r2SCAN+rVV10 predicts that a short-circuited metal-ferroelectric-metal stack of orthorhombic Pca2_1 HfO2(001) with LaO-terminated LaNiO3(001) on both sides (8 cation planes thick, cubic perovskite LaNiO3 strained to fit the film, abrupt single-domain model, polarization counted from cubic fluorite, planes counted from the interface that the polarization points away from) (remark: not checked against measurements; the electrode is strained by up to 6.6%; an electrode reconstructed) has a layer-projected DOS at the Fermi energy, cation layer 1 of 0.0048 per eV per cation, a layer-projected DOS at the Fermi energy, cation layer 2 of 0.00036 per eV per cation, a layer-projected DOS at the Fermi energy, cation layer 3 of 2.3e-05 per eV per cation, a layer-projected DOS at the Fermi energy, cation layer 4 of 1.9e-06 per eV per cation, a layer-projected DOS at the Fermi energy, cation layer 5 of 4.5e-07 per eV per cation and a layer-projected DOS at the Fermi energy, cation layer 6 of 5.1e-06 per eV per cation.

rev-vdW-DF2 gives the band of the As-H stretch of AsH bonded to Al and C (one mode per cell) at the reacting site after the step AsH2C(CH3)3(g) → AsHC(CH3)3* + H* (at two bonded surface atoms (bare Al and bare As)) on clean AlAs(110) (cell area 1.4 nm²) (remark: the product may have lower forms) a harmonic vibrational wavenumber ν̃ of 2071 cm^-1.

PBEsol + harmonic transition-state theory on rescaled r2SCAN geometries and vibrations gives diffusion of interstitial fluorine in TaN [P-62m] (migration through the N site with F kicking out its occupant, direction of minimum diffusivity, (001) in-plane) (remark: not checked against measurements; a lower path may have been missed) a base-10 logarithm of the diffusivity D (m²/s) at 100 °C of -65.7, a base-10 logarithm of the diffusivity D (m²/s) at 400 °C of -39.2, a base-10 logarithm of the diffusivity D (m²/s) at 800 °C of -26.9, an activation energy for diffusion from the Arrhenius slope at 400 °C of 4.41 eV and a common logarithm of the diffusion frequency factor D₀ in m²/s at 400 °C of -6.2.

rev-vdW-DF2 gives the reaction CH2CCHCCH* → CHCCHCCH* + H* on Si-terminated PtSi(011) (axes b < a < c) (remark: this method missed its lab check) an intrinsic activation energy of the surface step, from the adsorbed reactant of 1.71 eV and an apparent activation barrier, referenced to the gas-phase reactant of -1.60 eV.

r2SCAN on HSE06 geometries predicts that a complex of substitutional nitrogen on the oxygen site and substitutional nitrogen on the oxygen site in bixbyite In2O3 [Ia-3] (charge +3, spin 1/2, about C1 symmetry, nucleus: O with 4 In at 2.12 to 2.23 Å, 2.82 Å from the atom with the most spin) has a ¹⁷O CQ of -1.71 MHz and a site spin magnetisation (Voronoi-cell integration) of 0.024 electrons.

r2SCAN + Landauer transport gives the Σ3 (112) symmetric tilt grain boundary about the [1-10] axis in CsCl-type NiAl, with Zn substituting for Al (solute coverage 4.98 atoms/nm²) (remark: this method missed its lab check on pure metals' clean boundaries; may not be converged) a solute-induced increase in specific grain boundary resistance of 0.051 fΩ m², a RA product of 0.342 fΩ m², a R̄ of 26.4 % and a G/A (Landauer) of 0.7712 ×10¹⁵ S/m².

r2SCAN+rVV10//rev-vdW-DF2 predicts that Cp adsorbed on Si-terminated CoSi2(111) (remark: the same calculation in rev-vdW-DF2 missed its lab check) has a reaction energy of formation from gaseous CH4 and gaseous H2 of 5.90 eV.

RPBE//rev-vdW-DF2 predicts that the surface reaction CCHCHCHCC_ads → CCHCHCHC_ads + C_ads over Ir(111) has an intrinsic activation energy of the surface step, from the adsorbed reactant of 1.04 eV.

transition-state theory on optB88-vdW//r2SCAN+rVV10 gives tricarbonyl(cycloheptatriene)molybdenum adsorbed on a full inhibitor layer of acetic acid (bound by AcOH + NH2* → C2H3O2* + NH3; 4.3 per nm²) on amorphous Si3N4 with 4.3 NH2 and 4.3 NH per 100 Å² of surface (1.16 nm² supercell) (remark: not checked against measurements; one patch of a glass that a learned potential made; the slab has a lower form; with estimated vibrations) an Arrhenius E_des for intact molecular desorption at 250 °C of 0.96 eV, a 150 °C rate constant for desorption as the intact molecule, as log10(k/s⁻¹) of 6.5, a 250 °C rate constant for desorption as the intact molecule, as log10(k/s⁻¹) of 8.7 and a 350 °C rate constant for desorption as the intact molecule, as log10(k/s⁻¹) of 10.2.

r2SCAN gives a complex of a fluorine interstitial and a hydrogen interstitial in InGaZnO4 [P2/m] (cation-ordered structure, total magnetic moment 1 μB for q = +1 and 0 μB for q = 0) (remark: the same atoms are lower as another defect; one charge would lose its carrier to a band) a configuration-coordinate difference ΔQ between the q = +1 and q = 0 equilibrium geometries of 3.30 amu^½ Å and a largest shift in atomic position between the relaxed +1 and 0 charge states of 0.23 Å.

transition-state theory on r2SCAN+rVV10 predicts that aniline adsorbed on SiOCH model surface of methylated a-SiO2 (2.8 Si-CH3/nm², 1.4 OH/nm²) (1.45 nm² supercell) (remark: not checked against measurements; one patch of a glass that a learned potential made; the slab may have a lower form) has an Arrhenius E_des for intact molecular desorption at 250 °C of 0.82 eV, a log10 A (s⁻¹), molecular desorption, 250 °C of 17.6, a 150 °C rate constant for desorption as the intact molecule, as log10(k/s⁻¹) of 7.8, a 250 °C rate constant for desorption as the intact molecule, as log10(k/s⁻¹) of 9.7, a 350 °C rate constant for desorption as the intact molecule, as log10(k/s⁻¹) of 10.9 and a 450 °C rate constant for desorption as the intact molecule, as log10(k/s⁻¹) of 11.8.

r2SCAN gives an O atom (bonded to 3 Ga; 2.48 Å from the defect) at an O vacancy (charge 0; the missing O was bonded to 3 Ga; nearest metals Ga at 1.6 Å, Ga at 1.6 Å, Ga at 2.3 Å, Ga at 3.3 Å and Ga at 3.7 Å) in amorphous Ga-Zn oxide (Ga:Zn = 5:1) (remark: such values missed their lab check; a learned potential made the glass) a ¹⁷O quadrupolar coupling constant C_Q of 5.11 MHz and a quadrupolar asymmetry parameter ηQ of 0.81.

r2SCAN+rVV10 gives wurtzite-type GaN with scandium substituted on 16.7% of the cation sites ((0001) layer biaxially strained by +2%, one Ga40Sc8N48 quasirandom cell, no configurational averaging) (remark: not checked against measurements) a piezoelectric coupling coefficient kt^2 of 8.7 %.

transition-state theory on RPBE//r2SCAN+rVV10 predicts that the etch step (*Si)SiBr3 + H2O(g) → *SiH + SiBr3(OH)(g) (H2O breaking the last Si-Si back bond) on hydrogen-terminated silicon (111) with one Si-H bond per top-layer atom (1.15 nm² surface cell) (remark: r2SCAN+rVV10 missed its lab check on barriers) has a log₁₀ of the barrier-crossing rate (s⁻¹ per free site) from the gas phase at 25 °C and 1 Torr of -27.5, a log₁₀ of the barrier-crossing rate (s⁻¹ per free site) from the gas phase at 250 °C and 1 Torr of -14.7 and a log₁₀ of the barrier-crossing rate (s⁻¹ per free site) from the gas phase at 600 °C and 1 Torr of -7.8.

r2SCAN+rVV10//rev-vdW-DF2 predicts that C2H6/IrSi(011), Si-terminated, axes b < a < c (remark: the same calculation in rev-vdW-DF2 missed its lab check) has an adsorption energy E_ads (negative = bound) of -0.30 eV and a reaction energy of formation from gaseous CH4 and gaseous H2 of 0.50 eV.

RPBE predicts that epsilon-NiIn (remark: not checked against measurements) has an e-ph coupling constant of 0.204, a transport electron-phonon coupling constant λtr along a of 0.218, a c-axis transport electron–phonon coupling constant of 0.207 and an ωln (log-averaged phonon frequency) of 13.8 meV.

r2SCAN gives Pca2₁ ZrO2 with 12.5% Y on cation sites, compensated by vacancies on 3.12% of O sites ((001) layer biaxially strained by +2%, one Zr28Y4O62 quasirandom cell, no configurational averaging) (remark: not checked against measurements; a more distorted form of the stress-free polar phase is lower) a unit-cell dimension a of 5.404 Å, a lattice constant b of 5.215 Å and a unit-cell edge c of 5.105 Å.

r2SCAN+rVV10 gives the reaction Ti-O + H2O → Ti-OH + H-O of one molecule with one Ti-O bond in amorphous-phase TiSi2O6 (at one 1.79 Å bond picked as typical, with the attacked Ti bonded to 4 O, and the leaving O to 1 Si and 1 Ti at an angle of 165° to the bond, in the product) (remark: a learned potential made the glass; other bonds change too; the attacked bond doesn't fully break) a partial charge of the attacked titanium from Bader analysis of 2.31 e, a Bader charge q(O) of the leaving atom of -1.46 e, an atoms-in-molecules (AIM) net charge of the molecule's oxygen of -1.18 e and a Bader charge on the transferred H atom of 0.67 e.

ωB97M-V/SMD//B3LYP-D4 gives the third transition state in the aqueous cleavage of the Sn-O bond of Sn(OH)3-OSn(OH)3 (a cluster model of SnO2) by HF2⁻ with NH4⁺ (3 further explicit waters, etchant at 1 mol/L, its parts already together, a path on which the metal first binds the new group; at this point: Sn-O breaks) a Wiberg bond index of the Sn–O bond to the leaving group of 0.05, an intrinsic atomic orbital partial charge on the central tin atom of 2.03 e and an IAO charge q(O) of the leaving atom of -0.89 e.

r2SCAN+rVV10 predicts that a full inhibitor layer of hexamethyldisilazane (bound by SiMe3(NHSiMe3) → SiC3H10N* + SiC3H9*) on bare Mo(110) (1.54 nm² cell, 1.3 molecules per nm²) has an average length of the N–Mo bonds anchoring the molecules to the surface of 2.20 Å, a mean qB of the largest adsorbed fragment of each molecule of -0.63 e and a dipole moment change per cell with respect to the uninhibited surface (positive end outward = positive) of 1.14 e Å.

PBEsol ΔSCF on r2SCAN+rVV10 geometries predicts that a Cl atom (bonded to 2 Zn of the surface; one of 2 alike) of the adsorbed product of the step HfCl3* → HfCl2* + Cl* (earlier: HfCl4 dissociates at its bond to Cl) on unfunctionalized (10-10) face of ZnO in the wurtzite structure (0.75 nm⁻² coverage) (remark: its lab check passed, but had no case like this; the product may have lower forms) has a Cl 2p3/2 binding energy (referenced to the vacuum level of the adsorbate-free surface, calibrated to one measured line) of 204.23 eV.

HSE06//r2SCAN+rVV10 gives the reaction 1/2 F2(g) → F(surface) on initially bare GaN(10-10), after adsorbing 2.0 F per nm² (0.99 nm² cell) (remark: not checked against measurements) an average ΔE of reaction over the coverage range from zero to the present coverage of -2.89 eV.

PBEsol (partly with r2SCAN force constants) + T-matrix and Boltzmann transport predicts that substitutional carbon on the boron site in cubic BAs (defect charge +1, concentration 1e20 cm⁻³, carrier-phonon scattering not included) (remark: the same calculation in r2SCAN missed its lab check on dopants that give free carriers) has a mode-averaged phonon scattering rate at 1.5 THz due solely to defect-induced mass disorder of 6.4e-05 ns⁻¹, a mode-averaged phonon scattering rate at 2 THz due solely to defect-induced mass disorder of 0.00021 ns⁻¹, a mode-averaged phonon scattering rate at 3 THz due solely to defect-induced mass disorder of 0.0013 ns⁻¹, a mode-averaged phonon scattering rate at 4 THz due solely to defect-induced mass disorder of 0.0067 ns⁻¹, a mode-averaged phonon scattering rate at 6 THz due solely to defect-induced mass disorder of 0.013 ns⁻¹ and a mode-averaged phonon scattering rate at 8 THz due solely to defect-induced mass disorder of 0.0025 ns⁻¹.

collision-limit rate theory on r2SCAN-D4//ωB97X-D3(BJ) predicts that the gas-phase ligand-exchange reaction AlF3 + SiH3N(CH3)2 → Al(N(CH3)2)F2 + SiH3F (remark: not checked against measurements; no saddle was found, and the real rate may be far lower; the pair may be trapped as a complex) has a log10 of an upper limit on the rate constant (cm³ molecule⁻¹ s⁻¹) at 100 °C in the high-pressure limit of -9.9, a log10 of an upper limit on the rate constant (cm³ molecule⁻¹ s⁻¹) at 200 °C in the high-pressure limit of -9.9, a log10 of an upper limit on the rate constant (cm³ molecule⁻¹ s⁻¹) at 300 °C in the high-pressure limit of -9.9 and a log10 of an upper limit on the rate constant (cm³ molecule⁻¹ s⁻¹) at 400 °C in the high-pressure limit of -9.9.